According to r²SCAN, interstitial N at the Σ7 (321)[-111] symmetric tilt grain boundary in CsCl-type RuAl (A = 1.00 nm² per solute) (remark: not checked against measurements) has a segregation energy at the most stable site, relative to an interstitial site in bulk RuAl (negative = favourable) of -0.70 eV.